Simulation summary

crystal	case	method	Si-N WBO (bond to leaving group)	IAO partial charge of the central Si [e]	intrinsic atomic orbital (IAO) charge of the departing nitrogen [e]	Wiberg bond index of the newly formed Si–F bond
the intermediate in the aqueous cleavage of the Si-N bond of Si(OSi(OH)3)(OH)2-NHSiH3 (a cluster model of nitride with silica on it) by H2F3⁻	3 further explicit waters, etchant at 1 mol/L, associative path; at this point: adduct	ωB97M-V/SMD//B3LYP-D4	0.41	1.89	-0.95	0.51